Formula, Space group, System, Theory, Remark, Result
orthorhombic PtCoMnHf, Pmmm, -, LDA, -, magneto-crystalline anisotropy energy per atom (positive values indicate an easy axis) 0.053 meV/atom; magnetocrystalline anisotropy energy per unit volume (positive values favor an easy axis) 0.621 MJ/m³; orbital contribution to the magnetic moment of the most magnetic element 0.008 Bohr magnetons; Poisson's ratio (Voigt–Reuss–Hill average) 0.309; aggregate compressional wave velocity V_P 4.415 km s⁻¹; polycrystalline transverse sound velocity 2.321 km s⁻¹
rhombohedral CuMnS₂, R-3m, at the lattice parameters of MnPdS₂, PBEsol, doubtful, magneto-crystalline anisotropy energy per atom (positive values indicate an easy axis) -0.085 meV/atom; magnetocrystalline anisotropy energy per unit volume (positive values favor an easy axis) -0.893 MJ/m³